First-principles data

Compound	Symmetry	Case	Method	Remark	Result
PtCo3Al4	Im-3m	-	r2SCAN	-	DOS near EF (about ±0.4 eV) 0.345 states/eV per atom; spin polarisation of the electronic states near the Fermi level 28.06 %; largest local magnetic moment (spin contribution) 0.799 μ_B
La6As2P3S	No. 2	Se-for-P substitution (site 2 of 2), sublattice concentration 1/9	LDA	-	DOS near EF (about ±0.4 eV) 0.236 states/eV per atom
ZnGa2SnN4	No. 82	neutral O in an interstitial position, 40-atom cell, chemical potentials of the pure elements	r2SCAN	-	formation energy E_f 1.42 eV
MoCuAl4	P4/mmm	(101) surface, 10.1 Å film	r2SCAN+SOC	-	DOS near EF (about ±0.2 eV) 0.617 states/eV per atom
beta-MoSi2	-	Mg-for-Si substitution, sublattice concentration 1/18	SCAN	doubtful: it includes the strain energy of another functional's geometry	substitution energy 0.82 eV
CaPt2B2C	No. 139	neutral C vacancy, 30-atom cell, chemical potentials of the pure elements	r2SCAN	-	formation energy E_f 1.05 eV
BiTeS(110) surface	No. 12	4.1 Å thin film	optPBE-vdW	-	ionization energy 4.28 eV
TiRuO3	No. 11	-	PBEsol	-	Debye temperature (elastic) 475.4 K
Hf4SiN3	No. 194	O-for-N substitution (site 1 of 2), sublattice concentration 1/18	PBEsol	doubtful: the k-mesh, or the interpolation on it, may be too coarse	DOS near EF (about ±0.4 eV) 0.375 states/eV per atom
NiAs-type MgTe	-	-	MACE-MPA-0 (machine-learned potential)	-	bulk modulus 48 GPa
Cs2ZnP2Se6	P-1	I substituting for Se (site 1 of 6), 1 in 24	RS-DDH	-	net magnetic moment of the simulation cell (spin only) 1 μ_B; largest local magnetic moment (spin contribution) 0.242 μ_B
Ni2Ge	No. 194	Co-for-Ni substitution (14-fold site), sublattice concentration 1/24	HSE06	-	DOS near EF (about ±0.4 eV) 0.404 states/eV per atom
GaGeSe	No. 166	sheet, number of layers: 1	r2SCAN+D3(BJ)	-	electron affinity 4.09 eV
Mg3Pd2AuGa3	No. 189	Mn-for-Mg substitution, sublattice concentration 1/9	r2SCAN	-	substitution energy 0.42 eV
W2Se3Te	No. 10	-	HSE06+D3(BJ)	-	theoretical maximum bandgap in the neighbourhood of the Fermi energy 1.033 eV; theoretical highest occupied to lowest unoccupied eigenvalue gap 1.033 eV
TlInF3	I4/mmm	(100) surface, 6.5 Å film	r2SCAN	-	electron affinity 3.19 eV
Pt2CuAl	No. 123	Mn-for-Pt substitution, sublattice concentration 1/16	r2SCAN	-	DOS near EF (about ±0.4 eV) 0.238 states/eV per atom; spin polarisation of the electronic states near the Fermi level -17.62 %; net magnetic moment of the simulation cell (spin only) 4.253 μ_B; largest local magnetic moment (spin contribution) 3.986 μ_B
Rh5Si3	No. 55	-	optB88-vdW	doubtful: it includes the strain energy of another functional's geometry	formation energy per atom -0.59 eV atom⁻¹
Lu2Si2O7	P21/m	P substituting for O (site 5 of 5), 1 in 28	r2SCAN	-	substitution energy 7.82 eV
Pt3Ga(101) surface	No. 140	4.5 Å thin film	PBEsol	-	theoretical VBM–CBM gap 0.00 eV
Ag2CuSnSe4	No. 121	-	PBEsol	-	lowest optical phonon frequency at Γ (imaginary shown as negative) 47.95 cm⁻¹
Pb3SnS4	No. 25	-	r2SCAN	-	theoretical maximum bandgap in the neighbourhood of the Fermi energy 0.217 eV; theoretical highest occupied to lowest unoccupied eigenvalue gap 0.217 eV
CoAuSn6	No. 148	Ag-for-Au substitution, sublattice concentration 1/4	r2SCAN+SOC	-	DOS near EF (about ±0.4 eV) 0.487 states/eV per atom
InGa4AsSb4(100) surface	No. 44	4.3 Å thin film	PBEsol	-	ionization energy 4.91 eV